Calculated properties

| Compound | Space group | Functional | Remark | Result |
|---|---|---|---|---|
| cubic PtPd$_3$Si$_8$ | Pm-3m | AM05 | - | formation energy -0.35 eV/atom |
| monoclinic HgTi$_2$I$_3$Br | Cm | HSE06 | doubtful: it includes the strain energy of another functional's geometry | energy of mixing ΔE$_{mix}$ (reference states: Ti$_2$HgBr$_4$ and Ti$_2$HgI$_4$, both in space group C2/m) 10.34 meV per atom |